Compound; Space group; System; Theory; Remark; Anisotropic hyperfine parameter b for ¹⁰⁵Pd (A∥ = a + 2b) [MHz]
wurtzite AlN; P63mc; Pd on Al's site, charge +2, spin 1/2, about Cs symmetry, nucleus: Pd with 4 N at 1.96 to 2.00 Å, part of the defect and with the most spin; DD-PBE0 on HSE06 geometries; "transition-metal guests' couplings missed their lab check; the orbital term is left out, and may be large"; 28.7